Computed values

1. HfTaC (space group F-43m): DFT (r2SCAN) energy of formation -0.6 eV/atom